r²SCAN predicts that Ag3RhCl6 (P21/c) has an energy separation between the two highest valence bands of 0.18 eV.

r²SCAN predicts that LiAgP2S6 (C2/c) has an energy separation between the two highest valence bands of 0.22 eV.

r²SCAN predicts that LiVO2F2 (P21/m) has an energy separation between the two highest valence bands of 0.38 eV.

r2SCAN+rVV10 gives HgAuF5 (P-1) an energy separation between the two highest valence bands of 0.49 eV.